Simulation summary

Task: estimate the HSE06@PBE result for GaAlInB5N8 [Pm] (-2.25% biaxial strain in the (001) plane, other dimensions held).
Answer: calculated minimum direct energy gap 4.055 eV

Q: What does GW (G0W0@PBE) give for cinnabar mercury telluride?
A: The calculated minimum direct energy gap is 1.119 eV.
Experimentally, HgTe (F-43m) has a band gap of 0.0 eV (300 K).

Task: estimate the HSE06@PBE result for NaGaF4 [R-3m].
Answer: calculated minimum direct energy gap 7.214 eV

Task: estimate the DFT-r2SCAN result for hexagonal diamond silicon.
Answer: calculated minimum direct energy gap 1.382 eV
In the lab, Si (Fd-3m) shows a smallest direct gap of 3.4 eV (300 K).